Calculated properties

r²SCAN ΔSCF on r²SCAN+rVV10 geometries predicts that a surface Al atom (bonded to F and 3 O; 1.6 Å below the adsorbate-free surface's top heavy atom) beside intact adsorbed EtSH on amorphous Al2O3 with a surface fluorine density of 7.2 nm⁻² (coverage 0.90 per nm²) (remark: its lab check passed, but had no case like this; one small patch, and a learned potential made the glass; the surface is metastable, as it has a lower form; its calibration, in a metal, may not carry over; a bond of the surface opens) has a core-level Al 2p3/2 binding energy (from the vacuum level of the adsorbate-free surface, calibrated to one measured line) of 81.08 eV.
RPBE ΔSCF on r²SCAN+rVV10 geometries predicts that a surface Al atom (bonded to 6 Ni and 3 Al, and to N of the adsorbate; 0.1 Å above the adsorbate-free surface's top heavy atom) beside intact adsorbed benzotriazole on clean NiAl(110) slab (coverage 1.08 per nm²) (remark: its lab check passed, but had no case like this; its calibration, in a metal, may not carry over) has a core-level Al 2p3/2 binding energy (from the Fermi level, calibrated to one measured line) of 72.86 eV.
RPBE ΔSCF on r²SCAN+rVV10 geometries gives a surface Al atom (bonded to 6 Ru and 2 Al, and to F of the adsorbate; level with the adsorbate-free surface's top heavy atom; one of 2 alike) beside reacted NF3 (split into N (on Al and Ru) and 3 × F (on Al and Ru)) on bare RuAl(110) (coverage 1.00 per nm²) (remark: its lab check passed, but had no case like this; its calibration, in a metal, may not carry over; other products may be lower) a core-level Al 2p3/2 binding energy (from the Fermi level, calibrated to one measured line) of 72.33 eV.
r²SCAN ΔSCF on r²SCAN+rVV10 geometries predicts that a surface Al atom (bonded to 3 N, and to F of the adsorbate; 0.2 Å above the adsorbate-free surface's top heavy atom) beside reacted NF3 (split into N (on N) and 3 × F (on Al)) on clean AlN(10-10) slab (coverage 1.08 per nm²) (remark: its lab check passed, but had no case like this; its calibration, in a metal, may not carry over; other products may be lower) has a core-level Al 2p3/2 binding energy (from the vacuum level of the adsorbate-free surface, calibrated to one measured line) of 77.31 eV.